1. lanthanum tin oxide (La10Sn4O3) (#139): DFT-r2SCAN nearest neighbours (La–O) 2.50 Å, nearest neighbours (La–Sn) 3.30 Å